First-principles data

We ran GGA-PBEsol on Pb2Sb2O4BrCl in Amm2 (+1.6% uniaxial strain along [001]) and found that its low-frequency dielectric constant is 27.8.

When K2SbO3F in I4mm is calculated with GGA-PBEsol, the low-frequency dielectric constant is 9.7.

When CaGe4O9 in C2 (+1% biaxial strain in the (010) plane, other dimensions held) is calculated with r²SCAN, the low-frequency dielectric constant is 11.8.

We ran GGA-PBEsol on wolframite-type MgMoO4 in P2/c (-2.4% biaxial strain in the (001) plane) and found that its low-frequency dielectric constant is 15.6. Experimentally, unstrained MgMoO4 (C2/m) has a static permittivity of 7.07 (ceramic, at microwave frequency).

We ran GGA-PBEsol on B₂CdO₆Si in R3̄, rhombohedral and found that its low-frequency dielectric constant is 9.4.

We ran GGA-PBEsol on AlAsSZn in R3m, rhombohedral (+1% biaxial strain in the (10-10) plane) (remark: doubtful) and found that its low-frequency dielectric constant is 10.8.

We ran GGA-PBEsol on Al₂GaIn₂N₅ in R3̄m, rhombohedral and found that its low-frequency dielectric constant is 37.7.

We ran GGA-PBEsol on Li4BrCl3 in Amm2 and found that its low-frequency dielectric constant is 4.6.

When AsS₃ScSe in P1, triclinic is calculated with GGA-PBEsol (remark: doubtful), the low-frequency dielectric constant is 18.3.

We ran GGA-PBEsol on RbN3 in P4/mmm and found that its low-frequency dielectric constant is 6.4.

When NaTaN2 in I-42d is calculated with GGA-PBEsol, the low-frequency dielectric constant is 10.5.

We ran GGA-PBEsol on AlBGaN₃ in Imm2, orthorhombic and found that its low-frequency dielectric constant is 11.9.

When S₂TeZn₃ in I2₁2₁2₁, orthorhombic (+3% biaxial strain in the (001) plane) is calculated with GGA-PBEsol (remark: doubtful), the low-frequency dielectric constant is 18.8.

We ran r²SCAN on NaLi2BrI2 in I4/mmm (at 4 GPa) and found that its low-frequency dielectric constant is 9.0.

We ran GGA-PBEsol on Br₂Cl₂MgRb₂ in I4/mmm, tetragonal and found that its low-frequency dielectric constant is 7.0.

We ran GGA-PBEsol on In₃N₆Sc₂Y in P3m1, trigonal and found that its low-frequency dielectric constant is 44.2.

We ran r2SCAN+D3(BJ)-ATM on CaCdMg₂O₄ in Cmmm, orthorhombic (-1.5% biaxial strain in the (001) plane) and found that its low-frequency dielectric constant is 26.2.

When KNaLiVS4 in I-4 (on the lattice of KNaLiVSe4) is calculated with GGA-PBEsol, the low-frequency dielectric constant is 13.6.

We ran GGA-PBEsol on AgAlS₂ in P6₃/mmc, hexagonal and found that its low-frequency dielectric constant is 10.2.

We ran r²SCAN on BrCaNSr in P3̄m1, trigonal and found that its low-frequency dielectric constant is 13.3.

When B4As3P in P-43m is calculated with GGA-PBEsol (remark: doubtful), the low-frequency dielectric constant is 9.9.

We ran GGA-PBEsol on ordered Ba₀.₇₅Ca₀.₂₅Se in P4/mmm, tetragonal (-1.5% uniaxial strain along [110]) and found that its low-frequency dielectric constant is 20.2.

We ran GGA-PBEsol on In₂S₃ in R3̄c, rhombohedral (remark: doubtful) and found that its low-frequency dielectric constant is 20.2. When In2S3 (β, I41/amd) is measured, the static permittivity is 13.5 (300 K, n-type).

When CdSSeZn in Cm, monoclinic (at 1.5 GPa) is calculated with r²SCAN, the low-frequency dielectric constant is 9.0.

When LuNbO₄ in P2/c, monoclinic is calculated with GGA-PBEsol, the low-frequency dielectric constant is 18.4. Experimentally, LuNbO4 (C2/c) has a static permittivity of 17.4 (ceramic, microwave frequency (GHz)).

We ran GGA-PBEsol on B₂CO in I4̄2d, tetragonal (at 5 GPa) and found that its low-frequency dielectric constant is 11.4.

When CsF₄O₂OsRb in Cm, monoclinic is calculated with r²SCAN, the low-frequency dielectric constant is 8.0.

When CuNa₄O₂RbSe in P4/mmm, tetragonal is calculated with r2SCAN+D3(BJ), the low-frequency dielectric constant is 8.2.

We ran r²SCAN on CsLiMgO₂ in C2/m, monoclinic and found that its low-frequency dielectric constant is 10.7.

When LuInGa2N4 in I-4 is calculated with r²SCAN, the low-frequency dielectric constant is 11.0.

We ran PBEsol+D3(BJ) on Ba2CaWO6 in Fm-3m and found that its low-frequency dielectric constant is 36.9.

When I₄Na₂Pb in Cmmm, orthorhombic (-2.4% biaxial strain in the (001) plane) is calculated with GGA-PBEsol, the low-frequency dielectric constant is 10.3.